a shorted capacitor of polar (Pca21) Hf0.5Zr0.5O2 (111) between Ir(111) electrodes, 6 cation planes thick, ordered alloy, fcc Ir strained to fit the film, abrupt single-domain model, polarization counted from cubic fluorite, with 1/2 O removed and 1/2 F added for each outermost cation at its top interface, polarized away from the top interface, at the interface that the polarization points away from / r²SCAN+rVV10 (remark: not checked against measurements) / Zr(film)–Ir(electrode) contacts per unit interface area 13.3 per nm² / shortest distance from a film zirconium atom to an electrode iridium atom 2.85 Å / mean contact distance between the film's zirconium and the electrode's iridium atoms 3.40 Å / Hf(film)–Ir(electrode) contacts per unit interface area 15.5 per nm² / shortest distance from a film hafnium atom to an electrode iridium atom 2.91 Å / mean contact distance between the film's hafnium and the electrode's iridium atoms 3.46 Å